Calculated properties

At the r²SCAN level, an indium substitutional on niobium in B2 Nb1 [P6/mmm] (remark: not checked against measurements; the ideal crystal is unstable in this method) shows an In impurity formation energy, referenced to bulk In and bulk Nb of 5.42 eV.

According to PBEsol on r2SCAN geometries, an added Bi atom in a-La2O3 (charge +3, Fermi level at mid-gap, mean over cells' lowest sites) (remark: not checked against measurements; a learned potential made the glass; the glass settled further in some cells; this method may prefer other sites) has a dissolution energy relative to bulk Bi of 0.27 eV and an incorporation energy relative to an isolated Bi atom of -2.63 eV.

According to PBEsol on r2SCAN geometries, Ta on W's site in W [Pm-3n] (the lowest of the inequivalent sites) (remark: not checked against measurements) has a dissolution energy of Ta, referenced to bulk Ta of -0.25 eV.

According to r2SCAN+rVV10 on rescaled r2SCAN geometries, S trapped at a vacancy of N in ZrN [Fm-3m] (S next to 6 Zr, including the vacancy's formation, S taken from H2S with release of H2, removed N referred to the pure element) (remark: not checked against measurements) has a heat of solution without zero-point correction of 2.77 eV and a solution energy including r2SCAN zero-point energy of 2.71 eV.

At the PBEsol on r2SCAN geometries level, Li on Ir's site in IrO2 [P42/mnm] (remark: not checked against measurements) shows a Li impurity formation energy, referenced to bulk Li and bulk Ir of -1.61 eV.

According to PBEsol on r2SCAN geometries, Bi on Ti's site in Ti [P63/mmc] (remark: not checked against measurements) has a dissolution energy of Bi, referenced to bulk Bi of -0.26 eV.

According to r²SCAN, an osmium interstitial in C1 Hf1 [Fm-3m] (remark: not checked against measurements) has a dissolution energy of Os, referenced to bulk Os of 9.48 eV.

According to r²SCAN, O at a vacancy trap on the Mo sublattice of Mo1 P1 [P-6m2] (O next to 2 Mo and 4 P, including the vacancy's formation, O taken from H2O with release of H2, removed Mo referred to the pure element) (remark: not checked against measurements) has a heat of solution without zero-point correction of 4.13 eV and an E_sol (with ZPE) of 3.90 eV.

According to r²SCAN, a zirconium substitutional on platinum in Al2 Pt1 [Fm-3m] (rich limits set by the pure elements or spontaneous vacancies, ignoring other compounds) (remark: not checked against measurements) has a Zr impurity formation energy in the Pt-rich limit, referenced to bulk Zr of 4.54 eV and a Zr impurity formation energy in the Al-rich limit, referenced to bulk Zr of 1.64 eV.

According to r2SCAN+rVV10 on rescaled r2SCAN geometries, a carbon interstitial in N6 Ta5 [P6_3/mcm] (most stable site, C takes a site of N and pushes that atom out, C next to 1 N, host N displaced off the lattice sites, C taken from diamond) (remark: not checked against measurements; the real crystal is probably full of vacancies, unlike this ideal one) has a heat of solution without zero-point correction of 3.80 eV.

At the optB86b-vdW on r2SCAN geometries level, a lithium substitutional on tantalum in B2 Ta1 [P6/mmm] (remark: not checked against measurements) shows a Li impurity formation energy, referenced to bulk Li and bulk Ta of -0.59 eV.

At the DD-PBE0 on r2SCAN geometries level, an added Au atom in a-HfO2 (charge +3, Fermi level at mid-gap, mean over cells' lowest sites) (remark: not checked against measurements; a learned potential made the glass; the glass settled further in some cells) shows an incorporation energy relative to an isolated Au atom of 2.12 eV.

At the PBEsol on r2SCAN geometries level, an osmium interstitial in B2 Zr1 [P6/mmm] (remark: not checked against measurements; may not be converged with the cell's size; it pushes an atom of B off its site) shows a dissolution energy of Os, referenced to bulk Os of 9.68 eV.

According to r2SCAN+rVV10 on rescaled r2SCAN geometries, a fluorine interstitial in C1 W1 [P-6m2] (most stable site, F next to 3 W and 6 C, F taken from HF with release of H2) (remark: not checked against measurements) has a heat of solution without zero-point correction of 5.03 eV and a solution energy including r2SCAN zero-point energy of 5.04 eV.

According to PBEsol on r2SCAN geometries, a nickel substitutional on tungsten in N1 W2 [I4_1/amd] (remark: not checked against measurements; the host's order may not be its lowest) has a Ni impurity formation energy, referenced to bulk Ni and bulk W of 0.19 eV.

According to PBEsol on r2SCAN geometries, bismuth at a substitutional site in Au [Fm-3m] (remark: not checked against measurements) has a dissolution energy of Bi, referenced to bulk Bi of 0.35 eV.

According to RPBE on r2SCAN geometries, Y on Si's site in Ni2Si [Pnma] (remark: not checked against measurements) has an Y impurity formation energy, referenced to bulk Y and bulk Si of 1.85 eV.

According to PBEsol on r2SCAN geometries, an indium interstitial in Al1 N1 Ti2 [P6_3/mmc] (remark: not checked against measurements; it pushes an atom of Al off its site) has a dissolution energy of In, referenced to bulk In of 2.58 eV.

According to r²SCAN, Mn on Ta's site in Ta [P42/mnm] (the lowest of the inequivalent sites) (remark: not checked against measurements) has a dissolution energy of Mn, referenced to bulk Mn of -0.03 eV.

At the PBE0-D3(BJ) on r2SCAN+rVV10 geometries level, one Kr atom in HfAl2O5 in non-crystalline form (at one cell's lowest site, centred 2.19 Å from the nearest atom of the undisturbed glass, closest contact Kr to O 2.75 Å) (remark: not checked against measurements; a learned potential made the glass) shows a ΔE_sol (free gas → dissolved state, negative if exothermic) of 1.59 eV.

At the PBE0-D3(BJ) on r2SCAN+rVV10 geometries level, one CO molecule in TiSi2O6 in non-crystalline form (at one cell's lowest site, centred 2.62 Å from the nearest atom of the undisturbed glass, closest contact C to Ti 2.60 Å) (remark: not checked against measurements; a learned potential made the glass; bonds of the glass change; counted from a lower form of the glass) shows a ΔE_sol (free gas → dissolved state, negative if exothermic) of -0.24 eV.

According to PBEsol on r2SCAN geometries, a zirconium substitutional on scandium in Al1 Sc1 [Pm-3m] (rich limits set by the pure elements or spontaneous vacancies, ignoring other compounds) (remark: not checked against measurements) has a Zr impurity formation energy in the Sc-rich limit, referenced to bulk Zr of 0.25 eV and a Zr impurity formation energy in the Al-rich limit, referenced to bulk Zr of -0.68 eV.

At the HSE06 on r2SCAN geometries level, an added Au atom in a-Al2O3 (charge 0, mean over cells' lowest sites) (remark: not checked against measurements; a learned potential made the glass) shows an incorporation energy relative to an isolated Au atom of 0.23 eV.

According to rev-vdW-DF2 on r2SCAN+rVV10 geometries, one He atom in amorphous As2Se3 (at one cell's lowest site, centred 2.98 Å from the nearest atom of the undisturbed glass, closest contact He to Se 3.08 Å) (remark: not checked against measurements; a learned potential made the glass) has a ΔE_sol (free gas → dissolved state, negative if exothermic) of 0.02 eV.

At the PBEsol on r2SCAN geometries level, an extra rhodium atom in amorphous SiOₓ where x = 1.5 (charge +1, Fermi level at mid-gap, mean over cells' lowest sites) (remark: not checked against measurements; the glass is a bond-switching model; the glass settled further in some cells) shows a dissolution energy relative to bulk Rh of 1.69 eV and an incorporation energy relative to an isolated Rh atom of -4.98 eV.

At the PBEsol on r2SCAN geometries level, a cadmium substitutional on carbon in C1 Ta1 [Fm-3m] (rich limits set by the pure elements or spontaneous vacancies, ignoring other compounds) (remark: not checked against measurements) shows a Cd impurity formation energy in the Ta-rich limit, referenced to bulk Cd of 6.77 eV and a Cd impurity formation energy in the C-rich limit, referenced to bulk Cd of 7.20 eV.

According to RPBE on rescaled r2SCAN geometries, Cl at a vacancy trap on the Al sublattice of Al1 C1 Ta2 [P6_3/mmc] (Cl next to 3 Ta, including the vacancy's formation, Cl taken from Cl2 gas, removed Al referred to the pure element) (remark: not checked against measurements) has a heat of solution without zero-point correction of 2.78 eV and a solution energy including r2SCAN zero-point energy of 2.82 eV.

According to RPBE on r2SCAN geometries, Cd on Al's site in Ni2Al3 [P-3m1] (the lowest of the inequivalent sites) (remark: not checked against measurements) has a Cd impurity formation energy, referenced to bulk Cd and bulk Al of 1.46 eV.

At the r²SCAN level, a niobium substitutional on silicon in Si1 Ti1 [Pnma] (rich limits set by the pure elements or spontaneous vacancies, ignoring other compounds) (remark: not checked against measurements) shows a Nb impurity formation energy in the Ti-rich limit, referenced to bulk Nb of 1.75 eV and a Nb impurity formation energy in the Si-rich limit, referenced to bulk Nb of 3.36 eV.

According to PBE0-D3(BJ) on r2SCAN+rVV10 geometries, one H2 molecule in Na2Si2O5 in non-crystalline form (at one cell's lowest site, centred 2.38 Å from the nearest atom of the undisturbed glass, closest contact H to O 2.15 Å) (remark: not checked against measurements; a learned potential made the glass) has a ΔE_sol (free gas → dissolved state, negative if exothermic) of -0.19 eV.

At the optB86b-vdW on r2SCAN geometries level, a niobium substitutional on copper in Al2 Cu1 [I4/mcm] (remark: not checked against measurements) shows a Nb impurity formation energy, referenced to bulk Nb and bulk Cu of 1.67 eV.

According to r²SCAN, an added Y atom in a-Ru46W28N26 (relaxed from the largest voids, mean over sites) (remark: not checked against measurements; a learned potential made the glass; the glass settled further at some sites; an estimate, as the glass settled further at some sites) has a dissolution energy relative to bulk Y of -2.03 eV.